DFT results

Within r²SCAN on HSE06 geometries, a Zn_Ga center in β-gallia (charge 0, spin 1/2, on the Ga site with 4 O at a mean 1.84 Å, about Cs symmetry, nucleus: Ga with 6 O at 1.93 to 2.14 Å, 4.7 Å from the atom with the most spin, mean of 2 alike) (remark: the isotropic part lacks core polarization; in a test radical the isotropic part was over 25% off the all-electron value) is found to have an isotropic ⁶⁹Ga hyperfine coupling a of -5.37 MHz and an axial ⁶⁹Ga hyperfine coupling b (A∥ = a + 2b) of 0.38 MHz. A N_i center in gallium mononitride (charge +1, spin 1, about Cs symmetry, nucleus: Ga with 4 N at 1.92 to 1.95 Å, 4.56 Å from the atom with the most spin, mean of 2 alike) was studied in DD-PBE0 on HSE06 geometries (remark: the isotropic part lacks core polarization), where its isotropic ⁶⁹Ga hyperfine coupling a equals 6.07 MHz and its axial ⁶⁹Ga hyperfine coupling b (A∥ = a + 2b) equals 0.93 MHz.